Simulation summary

With r2SCAN, we obtain for Bi3AsSe3 (space group P21/m) a mean atomic volume of 30.9 Å³ per atom.

Calculations on NiPtTe10 (space group C2/m, no. 12) with r2SCAN yield an enthalpy of formation of -0.11 eV per atom.

Calculations on the (11-20) surface of BaMnPtO6 (space group P312) (7.7 Å film) with HSE06 yield a maximum spin magnetic moment on a single atom of 2.733 Bohr magnetons.

Calculations on Sn substituting for Co in Co3Si (space group P63/mmc, no. 194) (1 in 18) with LDA yield a mean density of states in a window of roughly ±0.4 eV centred on EF of 1.331 states/eV per atom.

Calculations on Te substituting for Mg in MgO (space group Fm-3m) (1 in 27) with mBJ yield a calculated maximum bandgap in the neighbourhood of the Fermi energy of 2.308 eV and a calculated energy separation between the highest filled and lowest empty states of 2.308 eV. In experiments on undoped MgO (rock-salt, Fm-3m), the band gap is 7.8 eV (approximate).

With optB86b-vdW, we obtain for a neutral Cr vacancy in ScTaCr4 (space group F-43m) (24-atom cell) a mean density of states in a window of roughly ±0.4 eV centred on EF of 0.981 states/eV per atom.

Calculations on Bi substituting for Sb in Ni2AuInSb (space group P3m1) (1 in 6) with r2SCAN yield a lattice parameter a of 4.272 Å, a lattice parameter c of 5.423 Å, a mean dopant–neighbour distance over the 6 closest atoms of 2.627 Å and a volume change per atom of 0.910 %.

With HSE06, we obtain for Sc substituting for Hf in HfRu3C (space group Pm-3m, no. 221) (1 in 8) (remark: doubtful: it includes the strain energy of another functional's geometry) an energy of substitution of 0.11 eV.